DFT results

| Formula | Symmetry | System | Functional | Remark | Result |
|---|---|---|---|---|---|
| α-AlF3 | R-3c, no. 167 | Sn-on-Al substitution (SnAl) | G₀W₀@r²SCAN + r²SCAN relaxation energies | the host's gap may be too narrow; not converged with the cell's size; not checked against measurements | charge-state transition level (1+/0) referenced to the VBM 8.26 eV; acceptor ionization energy (0/1−) 8.41 eV |
| free-standing ML β-ZrNCl containing one Re_Zr point defect | - | - | r²SCAN+rVV10 | such values missed their lab check | charge-state transition level (2+/1+) referenced to the VBM 0.37 eV; charge-state transition level (2+/1+) under the CBM 1.82 eV; vacuum-aligned ε(+2/+1) -6.57 eV |